First-principles data

Mg3AgGa2 (#123) was studied in r²SCAN, where its λ_dip (reflectance) equals 510 nm and its dip reflectance equals 68 %. Sr2ZrPd3Sb4 (#115) was studied in r²SCAN, where its λ_dip (reflectance) equals 460 nm and its dip reflectance equals 38 %. CaCu8As4 (#87) was studied in r²SCAN, where its λ_dip (reflectance) equals 670 nm and its dip reflectance equals 42 %. Within r²SCAN, GeNbS2 (#194) is found to have a λ_dip (reflectance) of 510 nm and a dip reflectance of 39 %. TiMo2GaC2 (P63/mmc) was studied in r²SCAN, where its λ_dip (reflectance) equals 520 nm and its dip reflectance equals 46 %. BaPtIn3 (#129) was studied in r²SCAN, where its λ_dip (reflectance) equals 460 nm and its dip reflectance equals 50 %. Ca3PdAu8 (R3m) was studied in r²SCAN, where its λ_dip (reflectance) equals 510 nm and its dip reflectance equals 52 %. Within r2SCAN+rVV10, BaRhAgSb2 (#129) is found to have a λ_dip (reflectance) of 520 nm and a dip reflectance of 29 %. La2MgIn3 (#69) was studied in r²SCAN, where its λ_dip (reflectance) equals 390 nm and its dip reflectance equals 45 %. Within r²SCAN, Ca2PdCu3P4 (P-4m2) is found to have a λ_dip (reflectance) of 520 nm and a dip reflectance of 29 %. TaRhP (#189) was studied in r²SCAN, where its λ_dip (reflectance) equals 420 nm and its dip reflectance equals 44 %. LaScMgSn2 (#119) was studied in r²SCAN, where its λ_dip (reflectance) equals 450 nm and its dip reflectance equals 39 %. Within r²SCAN, PdZn3Al12 (#123) is found to have a λ_dip (reflectance) of 650 nm and a dip reflectance of 79 %. Mg2HfNb3N6 (#12) was studied in r²SCAN, where its λ_dip (reflectance) equals 430 nm and its dip reflectance equals 29 %. Within r2SCAN+rVV10, Y4ZnTe3 (#65) is found to have a λ_dip (reflectance) of 500 nm and a dip reflectance of 26 %. Sr2NiPdGa4 (#38) was studied in r²SCAN, where its λ_dip (reflectance) equals 460 nm and its dip reflectance equals 41 %. Within r²SCAN, Ca2HfTiAs4 (#10) is found to have a λ_dip (reflectance) of 490 nm and a dip reflectance of 33 %. Ba2Ta5O9 (P4/mmm) was studied in r²SCAN, where its λ_dip (reflectance) equals 390 nm and its dip reflectance equals 22 %. Within r²SCAN, MgNiRhSn (#216) is found to have a λ_dip (reflectance) of 430 nm and a dip reflectance of 37 %. TmMg2 Laves phase was studied in r²SCAN, where its λ_dip (reflectance) equals 560 nm and its dip reflectance equals 46 %. Within r²SCAN, Ca2NiAgN (#123) is found to have a λ_dip (reflectance) of 480 nm and a dip reflectance of 41 %. NaCaRh4Ge4 (#123) was studied in r²SCAN, where its λ_dip (reflectance) equals 410 nm and its dip reflectance equals 37 %. Within r²SCAN, CaTaNbIr2 (#119) is found to have a λ_dip (reflectance) of 540 nm and a dip reflectance of 41 %. Within r²SCAN, Sr2PdGa3Sn4 (#115) is found to have a λ_dip (reflectance) of 510 nm and a dip reflectance of 56 %.